DFT results

formula & system & functional & remark & energy released on relaxing charge state +1 from the equilibrium geometry of charge state 0 to its own [eV] & S$_{HR}$ in charge state +1, from the geometry of charge state 0 & ħΩ (charge +1, +1/0 configuration coordinate) [meV] & ħΩ (charge 0, +1/0 configuration coordinate) [meV] \\
\hline
baddeleyite-type HfO$_2$ & Cu in an interstitial position, overall spin moment 0 μB when the defect charge is +1, 1 μB when it is 0 & DFT (r2SCAN) & one charge is never the lowest (negative U); such values missed their lab check & 1.17 & 31 & 32 & 28 \\